Calculated properties

According to LAK on r²SCAN geometries, an In atom (bonded to 6 O at 2.10 to 2.40 Å) in amorphous InGaZnO4 (defect-free, quenched sample 5) (remark: such values missed their lab check, which had only other elements; a learned potential made the glass) has a ¹¹⁵In quadrupole coupling C_Q (eQV_zz/h) of -230 MHz.

According to LAK on r²SCAN geometries, an In atom (bonded to 6 O; 3.98 Å from the defect) at interstitial H (charge -1; as a hydroxyl; nearest metals Zn at 2.5 Å, In at 2.6 Å, In at 2.7 Å, In at 3.4 Å and In at 3.6 Å) in amorphous oxide with a metal composition of In:Ga:Zn = 10:1:1 (remark: such values missed their lab check, which had only other elements; a learned potential made the glass; it may ionize in a larger cell; metals trap two of the electrons, and in HSE06 such forms are almost never as stable as charge +1; includes a lasting rearrangement of the glass) has a ¹¹⁵In quadrupole coupling C_Q (eQV_zz/h) of -250 MHz.